First-principles data

Ge4SSe3 in Pm, +1.2% uniaxial strain along [100]; LDA; energy relative to the unstrained cell: 0.181 meV/atom; uniaxial stress, positive in tension: 0.348 GPa
LaO₃Y in P3̄m1, no. 164, +3.6% biaxial strain in the (0001) plane; RPBE; energy relative to the unstrained cell: 24.48 meV/atom; mean in-plane stress, positive in tension: 6.673 GPa
CrS₄Ta in Cmmm, no. 65, +0.75% uniaxial strain along [010]; MACE-MPA-0 (machine-learned potential); energy relative to the unstrained cell: 0.448 meV/atom; uniaxial stress, positive in tension: 0.972 GPa
zincblende AlAs, -0.75% biaxial strain in the (001) plane; PBE; energy relative to the unstrained cell: 0.929 meV/atom; mean in-plane stress, positive in tension: -0.820 GPa